First-principles data

Task: estimate the HSE06 on r2SCAN geometries result for Be replacing Ga at an edge-type threading dislocation with an a-type Burgers vector in GaN (P6$_{3}$mc) (Burgers vector 1/3⟨11-20⟩, line along [0001], glide plane (1-100), core structure: 8 ring, one defect per 10.4 Å of line) (remark: not checked against measurements).
Answer: most stable charge state (at the core, Fermi level at mid-gap) -1 e, most stable charge state (in the bulk, Fermi level at mid-gap) -1 e, transition level above the bulk valence band (0/-1, at the core) 1.17 eV and transition level above the bulk valence band (0/-1, in the bulk) 0.39 eV

Task: estimate the HSE06 on r2SCAN geometries result for titanium on the gallium sublattice at the Ga-core Lomer dislocation in GaAs (F$\bar{4}$3m) (Burgers vector 1/2⟨110⟩, line along ⟨110⟩, glide plane (001), core structure: 5/7 ring, one defect per 16.0 Å of line) (remark: not checked against measurements; the crystal between the cell's cores is strongly sheared).
Answer: most stable charge state (at the core, Fermi level 47% of the way up the gap) 0.00 e, most stable charge state (in the bulk, Fermi level 47% of the way up the gap) 0.00 e, transition level above the bulk valence band (+1/0, at the core) 0.48 eV, transition level above the bulk valence band (+1/0, in the bulk) 0.29 eV and transition level above the bulk valence band (0/-1, in the bulk) 1.17 eV

Task: estimate the HSE06 on r2SCAN geometries result for S substituting for Ge at an undissociated screw dislocation in Ge (Fd$\bar{3}$m) (Burgers vector 1/2⟨110⟩, line along ⟨110⟩, core structure: glide set, reconstructed with a double period, one defect per 16.1 Å of line) (remark: not checked against measurements; an electronic state is unsure).
Answer: most stable charge state (at the core, Fermi level 48% of the way up the gap) 0.00 e, most stable charge state (in the bulk, Fermi level 48% of the way up the gap) 1 e, transition level above the bulk valence band (+2/+1, in the bulk) 0.33 eV and transition level above the bulk valence band (+1/0, in the bulk) 0.44 eV

Task: estimate the r2SCAN+rVV10 on r2SCAN geometries result for an extra Zn atom in amorphous WO3 (Fermi level at mid-gap) (remark: not checked against measurements; a learned potential made the glass).
Answer: most stable charge state 2 e

Q: What does HSE06 on r2SCAN geometries give for P substituting for B at the core of the P-core 30° Shockley partial of BP (F$\bar{4}$3m) (Burgers vector 1/6⟨112⟩, line along ⟨110⟩, glide plane (111), core structure: glide set, with its core atoms paired along the line, one defect per 12.8 Å of line) (remark: not checked against measurements)?
A: The most stable charge state (at the core, Fermi level at mid-gap) is 0.00 e, the most stable charge state (in the bulk, Fermi level at mid-gap) is 2 e, the transition level above the bulk valence band (+2/+1, at the core) is 0.26 eV, the transition level above the bulk valence band (+1/0, at the core) is 0.79 eV, the transition level above the bulk valence band (0/-1, at the core) is 1.57 eV and the transition level above the bulk valence band (+2/+1, in the bulk) is 1.25 eV.

Q: What does r2SCAN+rVV10 on r2SCAN geometries give for an interstitial Nb impurity in hydrogenated silicon nitride dielectric (amorphous SiN:H, [H] = 20 at.%) (Fermi level at the middle of the band gap) (remark: not checked against measurements; the glass is a bond-switching model; no lower charge was tried)?
A: The most stable charge state is 0.00 e.

Q: What does HSE06 on r2SCAN geometries give for copper on the silicon sublattice at the Si-core Lomer dislocation in SiC (F$\bar{4}$3m) (Burgers vector 1/2⟨110⟩, line along ⟨110⟩, glide plane (001), core structure: 5/7 ring, one defect per 12.3 Å of line) (remark: not checked against measurements; the crystal between the cell's cores is strongly sheared)?
A: The most stable charge state (at the core, Fermi level at mid-gap) is -1 e, the most stable charge state (in the bulk, Fermi level at mid-gap) is 0.00 e, the transition level above the bulk valence band (+1/0, at the core) is 0.83 eV, the transition level above the bulk valence band (0/-1, at the core) is 0.98 eV, the transition level above the bulk valence band (-1/-2, at the core) is 1.96 eV and the transition level above the bulk valence band (+1/0, in the bulk) is 0.16 eV.

Q: What does r2SCAN meta-GGA give for H-free amorphous silicon oxycarbide (9% C) with one extra Rh atom (Fermi level at the middle of the band gap) (remark: not checked against measurements; the glass is a bond-switching model)?
A: The most stable charge state is 0.00 e.